DFT results

Calculations on rhombohedral Co4Sb9As3 [R3] with r2SCAN+rVV10 yield a bulk modulus of 102 GPa.
With DFT (r2SCAN), we obtain for Ba7Cd2Zn4Hf4O21 [Cmmm] a formation energy of -2.7 eV per atom.
With DFT (r2SCAN), we obtain for orthorhombic PdU2S4 [Fdd2] a formation energy of -1.6 eV per atom.
With DFT (r2SCAN), we obtain for trigonal Ca2ZnC6 [P-3m1] (spin-orbit: if heavy) a logarithmic mean energy of the phonons that couple in r2SCAN, with any correction for spin-orbit coupling of 16.9 meV, a London penetration depth without defects in r2SCAN, with any correction for spin-orbit coupling of 57 nm, a coherence length without defects in r2SCAN, with any correction for spin-orbit coupling of 4066 nm and a product of λ and the phonons' mean square energy in r2SCAN, with any correction for spin-orbit coupling of 1404 meV².